First-principles data

crystal; symmetry; case; functional; energy of substitution [eV]
rhombohedral InAl3AsSb3; R3m, #160; In-site Cd (Cd(In)), site fraction 1/4; DFT (PBEsol); 0.31